DFT results

| Crystal | Space group | Theory | Result |
|---|---|---|---|
| TeO₂F₂ | P4/mmm | r2SCAN + spin-orbit coupling | r2SCAN gap with the coupling 1.08 eV |
| LaClF2 | Cmcm | r2SCAN shifted to the HSE06 gap | refractive index at 589 nm (along a) 1.70; refractive index at 589 nm (along b) 1.75; refractive index at 589 nm (along c) 1.66 |
| CaRh₂GaSi | I4mm | r²SCAN | states at the Fermi level 0.38 per eV per atom |
| Nd₂(XeF₂)₅(AsF₆)₆ | C2/m | r2SCAN+rVV10 | mean electron effective mass 15.00 m_e |
| K₂Ni₃Se₄ | Fddd | r2SCAN shifted to the HSE06 gap | refractive index at long wavelengths 2.60; electronic permittivity 6.76; refractive index at 589 nm 3.13; birefringence at long wavelengths 0.081; birefringence at 589 nm 0.234; onset of direct absorption at 1 per μm 2.11 eV |
| NdNi₂Si₂ | I4/mmm | r²SCAN | colour CIELAB (L*) 66; colour CIELAB (a*) 8; colour CIELAB (b*) -3; colour CIELAB (C*) 9 |
| Na₂YBiS₄ | P2/m | r²SCAN | energy above hull 1 meV/atom; cohesive energy 4.06 eV/atom; density 4.20 g/cm³; formation energy with spin-orbit coupling -1.465 eV/atom |
| Ti₃IrGa₂ | C2/c | r²SCAN | field gradient Vzz (Ga) 6.54 ×10²¹ V/m²; field gradient's asymmetry (Ga) 0.56; quadrupole coupling size (Ga) 27.1 MHz; highest NQR line (Ga) 14.2 MHz |
| BaSr₂F₆ | I4/mmm | r²SCAN | electrons per atom (filled shells, Ba 5p) 5.9; band centre from the valence band top (filled shells, Ba 5p) -8.04 eV; electrons per atom (filled shells, F 2p) 5.8; band centre from the valence band top (filled shells, F 2p) -0.79 eV |
| Ni₂Mn₃Cr(PO₄)₆ | P1 | r2SCAN+U | formation energy -2.19 eV/atom |
| Ba₃Cu₂Ge₄ | C2/m | r²SCAN | bulk modulus 50 GPa |
| MgNiO₂ | R3̄m | r2SCAN+U | elastic constant (C11) 355 GPa; elastic constant (C12) 109 GPa; elastic constant (C13) 108 GPa; elastic constant (C33) 341 GPa; elastic constant (C44) 120 GPa; elastic constant (C14) -1.4 GPa |
| ScIr₃B₄ | P6₃/m | r²SCAN | bulk modulus 275 GPa |
| YCd2NpO6 | R3 | r2SCAN+U | site moments (Np) 1.87 μB |
| SrNiSn₃ | I4mm | r²SCAN | electrons per atom (filled shells, Ni 3d) 9.0; band centre from the Fermi level (filled shells, Ni 3d) -2.03 eV; electrons per atom (filled shells, Sn 5s) 1.6; band centre from the Fermi level (filled shells, Sn 5s) -7.35 eV; electrons per atom (filled shells, Sn 5p) 2.9; band centre from the Fermi level (filled shells, Sn 5p) -3.03 eV |
| LaPd₂Zn₂ | I4/mmm | r²SCAN | states at the Fermi level per eV per atom of its element (La 5d) 0.77; states at the Fermi level per eV per atom of its element (La 4f) 0.097; states at the Fermi level per eV per atom of its element (Pd 4d) 0.17; states at the Fermi level per eV per atom of its element (Zn 3d) 0.007 |